First-principles data

AgTe8V4 (F-43m) / r2SCAN+rVV10 / number of electrons in occupied 4d states per Ag atom: 9.8 / barycentre of the filled part of the Ag 4d band referenced to the Fermi energy: -4.52 eV / number of electrons in occupied 3d states per V atom: 3.8 / barycentre of the filled part of the V 3d band referenced to the Fermi energy: -1.65 eV / number of electrons in occupied 5s states per Te atom: 1.8 / barycentre of the filled part of the Te 5s band referenced to the Fermi energy: -11.15 eV
Pt2Sc4Zn5 (P2/m) / DFT (r2SCAN) / number of electrons in occupied 3d states per Sc atom: 2.0 / barycentre of the filled part of the Sc 3d band referenced to the Fermi energy: -2.07 eV / number of electrons in occupied 5d states per Pt atom: 9.0 / barycentre of the filled part of the Pt 5d band referenced to the Fermi energy: -3.93 eV / number of electrons in occupied 3d states per Zn atom: 10 / barycentre of the filled part of the Zn 3d band referenced to the Fermi energy: -7.32 eV